{"compound": "BaPbMnZn2As2O2", "space_group": "I4mm", "method": "DFT-HSE06", "remark": "doubtful: the k-mesh, or the interpolation on it, may be too coarse", "net magnetic moment [μB/atom]": 0.56}
{"compound": "Sr2FeNbO6", "space_group": "C2/m", "method": "DFT-r2SCAN", "remark": "not the ground state", "volume [Å³/atom]": 12.5}